[AM05] Na2TlNbO4 (space group I-42m): cell volume per atom = 17 Å³/atom